Simulation summary

Q: What does r2SCAN give for Y5N4 (yttrium nitride) in R-3m?
A: The average volume per atom is 17 Å3/atom.